| compound | space group | theory | volume [Å³ per atom] |
|---|---|---|---|
| BeAg2SnTe4 | I-4 | MACE-MPA-0 (machine-learned potential) | 31.0 |
| Pt-Au compound Pt3Au5 | R-3m, No. 166 | LAK | 17.9 |